Calculated properties

Compound	System	Method	Remark	Ec,int from the path's maximum slope, forward direction [MV/cm]	Intrinsic coercive field from the maximum slope of the switching path, backward [MV/cm]
wurtzite AlN co-doped with Ca (8.33% of cation sites) and Zr (8.33% of cation sites)	stress-free, one Al₄₀Ca₄Zr₄N₄₈ SQS, homogeneous ferroelectric reversal along the path through the layered-hexagonal nonpolar reference	DFT (LDA)	the same calculation in r2SCAN+rVV10 missed its lab check; real films switch at far lower fields	20.1	18.3
polar orthorhombic HfO₂ containing Si on 6.25% of cation sites and uncompensated V_O on 3.12% of O sites	zero external stress, one special quasi-random Hf₃₀Si₂O₆₂ cell, domain-wall-free switching with interchange of the spacer and polar layers	r2SCAN+rVV10	this method missed its lab check; real films switch at far lower fields	18.7	5.4
vacancy-compensated Pb-doped Pca2₁ Hf₀.₅Zr₀.₅O₂, Pb on 9.38% of cation sites and vacancies on 4.69% of O sites	zero pressure, single Zr₁₅Hf₁₄Pb₃O₆₁ SQS realization, uniform (no nucleation or domain walls) switching via Pbcm with through-plane O displacement past the cations	DFT-PBEsol	the same calculation in r2SCAN+rVV10 missed its lab check; real films switch at far lower fields	14.4	15.1
vacancy-compensated Y-doped Pca2₁ Hf₀.₅Zr₀.₅O₂, Y on 6.25% of cation sites and vacancies on 1.56% of O sites	(001) epitaxial film, biaxial strain of -1%, alloy modelled by one Hf₁₅Zr₁₅Y₂O₆₃ SQS, spatially uniform switching via a tetragonal structure	DFT (LDA)	the same calculation in r2SCAN+rVV10 missed its lab check; real films switch at far lower fields	9.2	6.7
polar orthorhombic (Pca21) Hf0.5Zr0.5O2 with Mg on 3.12% of the cation sites and compensating vacancies on 1.56% of the O sites	(111) film at +1% biaxial strain, one quasi-random Zr16Hf15MgO63 cell, uniform polarization reversal with the polar and spacer layers swapping roles	DFT-r2SCAN	the same calculation in r2SCAN+rVV10 missed its lab check; another path to the same state is lower; real films switch at far lower fields	11.5	9.4
vacancy-compensated Cd-doped Pca2₁ Hf₀.₅Zr₀.₅O₂, Cd on 6.25% of cation sites and vacancies on 3.12% of O sites	zero pressure, single Hf₁₅Zr₁₅Cd₂O₆₂ SQS realization, uniform (no nucleation or domain walls) switching via Pbcm with through-plane O displacement past the cations	DFT (LDA)	the same calculation in r2SCAN+rVV10 missed its lab check; real films switch at far lower fields	18.5	18.6
wz-AlN with a cation-site Sc concentration of 25%	(0001) film, +2% biaxial strain, Al₃₆Sc₁₂N₄₈ SQS cell, homogeneous polarization switching via the h-BN-like structure	DFT-r2SCAN	the same calculation in r2SCAN+rVV10 missed its lab check; real films switch at far lower fields	18.9	18.3
vacancy-compensated La-doped Pca2₁ Hf₀.₅Zr₀.₅O₂, La on 6.25% of cation sites and vacancies on 1.56% of O sites	film orientation (001), biaxial strain -1%, one Hf₁₅Zr₁₅La₂O₆₃ SQS, switching path: uniform, polar ↔ spacer layer swap	DFT (LDA)	the same calculation in r2SCAN+rVV10 missed its lab check; real films switch at far lower fields	11.0	4.1
ZrO₂ in the polar orthorhombic Pca2_1 structure with Ga replacing 3.12% and Sc replacing 3.12% of the cations, charge-balanced by vacancies on 1.56% of the O sites	zero stress, single Zr₃₀GaScO₆₃ SQS, homogeneous polarization switching via the tetragonal phase	DFT-r2SCAN	the same calculation in r2SCAN+rVV10 missed its lab check; real films switch at far lower fields	6.8	3.9
Hf₀.₅Zr₀.₅O₂ in the polar orthorhombic Pca2_1 structure with La replacing 3.12% and Al replacing 3.12% of the cations, charge-balanced by vacancies on 1.56% of the O sites	zero pressure, single Hf₁₅Zr₁₅LaAlO₆₃ SQS realization, uniform (no nucleation or domain walls) switching via Pbcm with through-plane O displacement past the cations	DFT-r2SCAN	the same calculation in r2SCAN+rVV10 missed its lab check; real films switch at far lower fields	18.3	15.4
vacancy-compensated Mg-doped Pca2₁ HfO₂, Mg on 3.12% of cation sites and vacancies on 1.56% of O sites	(001) epitaxial film, biaxial strain of -2%, alloy modelled by one Hf₃₁MgO₆₃ SQS, spatially uniform switching via a tetragonal structure	DFT (LDA)	the same calculation in r2SCAN+rVV10 missed its lab check; real films switch at far lower fields	15.2	13.7
wz-AlN with a cation-site Gd concentration of 16.7%	(0001) film, -2% biaxial strain, Al₄₀Gd₈N₄₈ SQS cell, homogeneous polarization switching via the h-BN-like structure	DFT-PBEsol	the same calculation in r2SCAN+rVV10 missed its lab check; real films switch at far lower fields	43.0	42.3
polar orthorhombic HfO₂ (S.G. 29, Pca21), 4.69% O site vacancies, uncompensated	Pbcm-mediated uniform switching, O displaced through the metal planes, Hf₃₂O₆₁ supercell, no external stress	DFT-PBEsol	the same calculation in r2SCAN+rVV10 missed its lab check; real films switch at far lower fields	15.1	15.1
polar orthorhombic (Pca21) HfO2 with Yb on 6.25% of the cation sites and compensating vacancies on 1.56% of the O sites	stress-free, one quasi-random Hf30Yb2O63 cell, uniform polarization reversal with oxygen crossing the cation planes, through Pbcm	r2SCAN+rVV10	this method missed its lab check; real films switch at far lower fields	18.9	17.8
polar orthorhombic (Pca21) HfO2 with La on 6.25% of the cation sites, Sc on 6.25% of the cation sites and compensating vacancies on 3.12% of the O sites	stress-free, one quasi-random Hf28La2Sc2O62 cell, uniform polarization reversal with the polar and spacer layers swapping roles	DFT-PBEsol	the same calculation in r2SCAN+rVV10 missed its lab check; real films switch at far lower fields	11.8	10.0
ZrO₂:Ge (Pca2₁, Ge on 6.25% of cation sites)	zero pressure, single Zr₃₀Ge₂O₆₄ SQS realization, uniform (no nucleation or domain walls) switching via Pbcm with through-plane O displacement past the cations	DFT (LDA)	the same calculation in r2SCAN+rVV10 missed its lab check; real films switch at far lower fields	16.4	16.5
polar orthorhombic (Pca21) Hf0.5Zr0.5O2 with Ce on 6.25% of the cation sites	(111) film at -2% biaxial strain, one quasi-random Hf15Zr15Ce2O64 cell, uniform polarization reversal through the tetragonal structure	DFT-PBEsol	the same calculation in r2SCAN+rVV10 missed its lab check; real films switch at far lower fields	8.9	9.9
vacancy-compensated Gd-doped Pca2₁ Hf₀.₅Zr₀.₅O₂, Gd on 6.25% of cation sites and vacancies on 1.56% of O sites	(111) epitaxial film, biaxial strain of 0%, alloy modelled by one Hf₁₅Zr₁₅Gd₂O₆₃ SQS, spatially uniform switching via a tetragonal structure	r2SCAN+rVV10	this method missed its lab check; real films switch at far lower fields	10.8	8.2
Y/Ta co-substituted Pca2₁ ZrO₂ (Y on 12.5% of cation sites, Ta on 12.5% of cation sites)	zero external stress, one special quasi-random Zr₂₄Y₄Ta₄O₆₄ cell, domain-wall-free switching with interchange of the spacer and polar layers	r2SCAN+rVV10	this method missed its lab check; another path to the same state is lower; real films switch at far lower fields	11.2	13.3
polar orthorhombic (Pca21) ZrO2 with Al on 3.12% of the cation sites, Sc on 3.12% of the cation sites and compensating vacancies on 1.56% of the O sites	stress-free, one quasi-random Zr30AlScO63 cell, uniform polarization reversal with the polar and spacer layers swapping roles	DFT-PBEsol	the same calculation in r2SCAN+rVV10 missed its lab check; real films switch at far lower fields	7.0	5.5
vacancy-compensated Ca-doped Pca2₁ Hf₀.₅Zr₀.₅O₂, Ca on 3.12% of cation sites and vacancies on 1.56% of O sites	ε = -3% (biaxial), (111) film, Zr₁₆Hf₁₅CaO₆₃ SQS supercell, uniform P reversal, oxygen moving across the cation planes via a Pbcm structure	DFT-r2SCAN	the same calculation in r2SCAN+rVV10 missed its lab check; real films switch at far lower fields	16.0	17.6
polar orthorhombic (Pca21) Hf0.5Zr0.5O2 with In on 3.12% of the cation sites and Ta on 3.12% of the cation sites	stress-free, one quasi-random Hf15Zr15InTaO64 cell, uniform polarization reversal with the polar and spacer layers swapping roles	DFT (LDA)	the same calculation in r2SCAN+rVV10 missed its lab check; another path to the same state is lower; real films switch at far lower fields	19.4	19.4
polar orthorhombic (Pca21) Hf0.5Zr0.5O2 with Si on 6.25% of the cation sites	stress-free, one quasi-random Hf15Zr15Si2O64 cell, uniform polarization reversal through the tetragonal structure	DFT-r2SCAN	the same calculation in r2SCAN+rVV10 missed its lab check; the tetragonal structure is distorted; real films switch at far lower fields	19.7	9.4
wz-GaN with a cation-site Sc concentration of 41.7%	(0001) film, +1% biaxial strain, Ga₂₈Sc₂₀N₄₈ SQS cell, homogeneous polarization switching via the h-BN-like structure	r2SCAN+rVV10	this method missed its lab check; real films switch at far lower fields	17.8	17.8